NdPmN2 in R-3m; hybrid DFT (HSE06) (remark: 4f levels left out); calculated bandgap 0.58 eV
As1 Au1 Cs1 Se3 in C2/m; hybrid DFT (HSE06); calculated minimum direct band gap 1.26 eV
LiNiPO₄·3H₂O in P3; r2SCAN+U+rVV10; cell volume per atom 7.9 Å³/atom
Fe2 Mn1 O9 Sm3 in P1; DFT (r2SCAN); cell volume per atom 11.5 Å³/atom